DFT results

We ran PBEsol+DMFT on half-Heusler VCoGe and found that its largest lasting moment of a d shell in the paramagnet is 0.035 μB and its largest instantaneous moment of a d shell is 1.848 μB.
When Y2TiAl9 in P-3m1 is calculated with PBEsol+DMFT, the largest lasting moment of a d shell in the paramagnet is 0.125 μB, the largest instantaneous moment of a d shell is 1.651 μB and the mass enhancement of the quasiparticles is 1.043.
We ran PBEsol+DMFT on NiV in Pm-3m, cubic (at the lattice parameters of MoV) and found that its largest lasting moment of a d shell in the paramagnet is 1.630 μB, its largest instantaneous moment of a d shell is 2.479 μB and its mass enhancement of the quasiparticles is 2.671.
We ran PBEsol+DMFT on Co<sub>2</sub>NiZnN in P4/mmm, tetragonal and found that its largest lasting moment of a d shell in the paramagnet is 0.697 μB, its largest instantaneous moment of a d shell is 1.521 μB and its mass enhancement of the quasiparticles is 2.446.
When CoGeSi in F-43m, cubic is calculated with PBEsol+DMFT, the largest lasting moment of a d shell in the paramagnet is 0.052 μB, the largest instantaneous moment of a d shell is 1.300 μB and the mass enhancement of the quasiparticles is 1.138.
We ran PBEsol+DMFT on C54 NbSi<sub>2</sub> in Fddd, orthorhombic and found that its largest lasting moment of a d shell in the paramagnet is 0.022 μB, its largest instantaneous moment of a d shell is 1.709 μB and its mass enhancement of the quasiparticles is 1.064.
When V2STe3 in P-3m1 is calculated with PBEsol+DMFT, the largest lasting moment of a d shell in the paramagnet is 0.755 μB, the largest instantaneous moment of a d shell is 1.998 μB and the mass enhancement of the quasiparticles is 1.679.
When MnGaF<sub>6</sub> in R-3, rhombohedral is calculated with PBEsol+DMFT, the largest lasting moment of a d shell in the paramagnet is 3.906 μB and the largest instantaneous moment of a d shell is 3.950 μB.
We ran PBEsol+DMFT on NbCuAg in P63/mmc and found that its largest lasting moment of a d shell in the paramagnet is 0.081 μB, its largest instantaneous moment of a d shell is 1.774 μB and its mass enhancement of the quasiparticles is 1.115.
We ran PBEsol+DMFT on Ni<sub>4</sub>Mn<sub>3</sub>Cu in Fmm2, orthorhombic and found that its largest lasting moment of a d shell in the paramagnet is 3.503 μB and its largest instantaneous moment of a d shell is 3.667 μB.
We ran PBEsol+DMFT on PtPd in P6<sub>3</sub>/mmc, hexagonal (at the lattice parameters of PtAu) and found that its largest lasting moment of a d shell in the paramagnet is 0.123 μB, its largest instantaneous moment of a d shell is 0.748 μB and its mass enhancement of the quasiparticles is 1.117.
We ran PBEsol+DMFT on NbMoCo<sub>6</sub> in P4/mmm, tetragonal and found that its largest lasting moment of a d shell in the paramagnet is 0.549 μB, its largest instantaneous moment of a d shell is 1.762 μB and its mass enhancement of the quasiparticles is 1.702.
We ran PBEsol+DMFT on NiC<sub>2</sub>N<sub>2</sub>S<sub>2</sub> in P-1, triclinic and found that its largest lasting moment of a d shell in the paramagnet is 1.769 μB and its largest instantaneous moment of a d shell is 1.847 μB.
We ran PBEsol+DMFT on NiAgAl<sub>2</sub> in R3m, rhombohedral and found that its largest lasting moment of a d shell in the paramagnet is 0.108 μB, its largest instantaneous moment of a d shell is 0.967 μB and its mass enhancement of the quasiparticles is 1.294.
When VNbAs<sub>2</sub>P<sub>2</sub> in Cm, monoclinic (at the lattice parameters of TaNbAs<sub>2</sub>P<sub>2</sub>) is calculated with PBEsol+DMFT, the largest lasting moment of a d shell in the paramagnet is 0.106 μB, the largest instantaneous moment of a d shell is 1.843 μB and the mass enhancement of the quasiparticles is 1.134.
When L12 PtPd<sub>3</sub> in Pm-3m, cubic (-3% isotropic strain within the (001) plane) is calculated with PBEsol+DMFT, the largest lasting moment of a d shell in the paramagnet is 0.093 μB, the largest instantaneous moment of a d shell is 0.745 μB and the mass enhancement of the quasiparticles is 1.114.
When full-Heusler Co<sub>2</sub>FeIn is calculated with PBEsol+DMFT, the largest lasting moment of a d shell in the paramagnet is 2.676 μB and the largest instantaneous moment of a d shell is 2.853 μB.
We ran PBEsol+DMFT on MoAs in P-6m2 and found that its largest lasting moment of a d shell in the paramagnet is 0.087 μB, its largest instantaneous moment of a d shell is 1.748 μB and its mass enhancement of the quasiparticles is 1.117.
When tetragonal rutile VO<sub>2</sub> is calculated with PBEsol+DMFT, the largest lasting moment of a d shell in the paramagnet is 0.651 μB, the largest instantaneous moment of a d shell is 1.572 μB and the mass enhancement of the quasiparticles is 2.025.
When Ba<sub>2</sub>CuO<sub>3</sub> in Immm, orthorhombic is calculated with PBEsol+DMFT, the largest lasting moment of a d shell in the paramagnet is 0.048 μB, the largest instantaneous moment of a d shell is 0.689 μB and the mass enhancement of the quasiparticles is 1.200.
When MoPt<sub>2</sub>Ag in P4/mmm, tetragonal is calculated with PBEsol+DMFT, the largest lasting moment of a d shell in the paramagnet is 0.129 μB, the largest instantaneous moment of a d shell is 1.775 μB and the mass enhancement of the quasiparticles is 1.067.
When ordered Ba<sub>0.5</sub>Sr<sub>1.5</sub>CoPdN in Fmmm, orthorhombic (+0.5% isotropic strain within the (010) plane) is calculated with PBEsol+DMFT, the largest lasting moment of a d shell in the paramagnet is 1.629 μB and the largest instantaneous moment of a d shell is 1.987 μB.
When ZrNb<sub>4</sub>VN<sub>6</sub> in R3, rhombohedral is calculated with PBEsol+DMFT, the largest lasting moment of a d shell in the paramagnet is 0.312 μB, the largest instantaneous moment of a d shell is 1.708 μB and the mass enhancement of the quasiparticles is 1.202.
When Al<sub>3</sub>RhGa<sub>2</sub> in Immm, orthorhombic is calculated with PBEsol+DMFT, the largest lasting moment of a d shell in the paramagnet is 0.050 μB, the largest instantaneous moment of a d shell is 1.108 μB and the mass enhancement of the quasiparticles is 1.016.
When CaPd<sub>2</sub>GeAs in Fmm2, orthorhombic is calculated with PBEsol+DMFT, the largest lasting moment of a d shell in the paramagnet is 0.012 μB, the largest instantaneous moment of a d shell is 0.702 μB and the mass enhancement of the quasiparticles is 1.016.
When Ag2CdVTe4 in I-42m (-1% uniaxial strain along [001]) is calculated with PBEsol+DMFT, the largest lasting moment of a d shell in the paramagnet is 1.450 μB, the largest instantaneous moment of a d shell is 2.250 μB and the mass enhancement of the quasiparticles is 2.480.
When ZrTaFeAl<sub>3</sub> in R3m, rhombohedral is calculated with PBEsol+DMFT, the largest lasting moment of a d shell in the paramagnet is 1.334 μB, the largest instantaneous moment of a d shell is 2.090 μB and the mass enhancement of the quasiparticles is 2.192.
We ran PBEsol+DMFT on HfMoSi<sub>2</sub>C<sub>4</sub> in P3m1, trigonal (+2% isotropic strain within the (0001) plane) and found that its largest lasting moment of a d shell in the paramagnet is 0.268 μB, its largest instantaneous moment of a d shell is 1.746 μB and its mass enhancement of the quasiparticles is 1.204.
We ran PBEsol+DMFT on AgCuN<sub>2</sub> in C2/m, monoclinic and found that its largest lasting moment of a d shell in the paramagnet is 0.021 μB, its largest instantaneous moment of a d shell is 0.603 μB and its mass enhancement of the quasiparticles is 1.006.
We ran PBEsol+DMFT on Rh<sub>2</sub>ZnIn in P4/mmm, tetragonal and found that its largest lasting moment of a d shell in the paramagnet is 0.045 μB, its largest instantaneous moment of a d shell is 1.111 μB and its mass enhancement of the quasiparticles is 1.146.
When CaTi2Pt2 in I4/mmm (on the lattice of CaZr2Pt2) is calculated with PBEsol+DMFT, the largest lasting moment of a d shell in the paramagnet is 0.176 μB, the largest instantaneous moment of a d shell is 1.655 μB and the mass enhancement of the quasiparticles is 1.173.
When Pb<sub>3</sub>FeNb<sub>2</sub>O<sub>9</sub> in P-3m1, trigonal is calculated with PBEsol+DMFT, the largest lasting moment of a d shell in the paramagnet is 3.785 μB and the largest instantaneous moment of a d shell is 3.820 μB.